DFT results

r²SCAN run on LaCuAl3 (#107) finished: spin polarisation of the current, negative for the minority spin = 0.00 %, lowest plasma frequency of any direction = 3.77 eV, highest plasma frequency of any direction = 4.56 eV, resistivity times mean free path = 20.3 10⁻¹⁶ Ω m², resistivity times mean free path, along the best axis = 19.0 10⁻¹⁶ Ω m², resistivity times mean free path, along the worst axis = 23.4 10⁻¹⁶ Ω m²
r²SCAN run on Co2Ni7 (#162) finished: spin polarisation of the current, negative for the minority spin = 70 %, lowest plasma frequency of any direction = 6.00 eV, highest plasma frequency of any direction = 6.48 eV, resistivity times mean free path = 7.5 10⁻¹⁶ Ω m², resistivity times mean free path, along the best axis = 6.8 10⁻¹⁶ Ω m², resistivity times mean free path, along the worst axis = 9.8 10⁻¹⁶ Ω m²
r²SCAN run on SmCuAl (#189) finished: spin polarisation of the current, negative for the minority spin = 0.00 %, lowest plasma frequency of any direction = 2.67 eV, highest plasma frequency of any direction = 3.65 eV, resistivity times mean free path = 19.2 10⁻¹⁶ Ω m², resistivity times mean free path, along the best axis = 13.2 10⁻¹⁶ Ω m², resistivity times mean free path, along the worst axis = 24.7 10⁻¹⁶ Ω m²
r²SCAN run on Cu2HfGa (#194) finished: spin polarisation of the current, negative for the minority spin = 0.00 %, lowest plasma frequency of any direction = 3.77 eV, highest plasma frequency of any direction = 4.12 eV, resistivity times mean free path = 16.0 10⁻¹⁶ Ω m², resistivity times mean free path, along the best axis = 14.5 10⁻¹⁶ Ω m², resistivity times mean free path, along the worst axis = 16.8 10⁻¹⁶ Ω m²